Simulation summary

1. amorphous InGaZnO4, O atom (neighbours Ga at 1.83 Å (which has 4 O), Zn at 2.07 Å (5 O), In at 2.25 Å (6 O)), defect-free, quenched sample 5, 1 eV broadening, energy scale calibrated to ZnO's measured peak: LAK with a full core hole on r2SCAN geometries (remark: not checked against measurements; a learned potential made the glass) peak cross-section of the O K-edge absorption (1st of 3 peaks) 1.19 Mb, peak cross-section of the O K-edge absorption (2nd of 3 peaks) 0.63 Mb, peak cross-section of the O K-edge absorption (3rd of 3 peaks) 0.33 Mb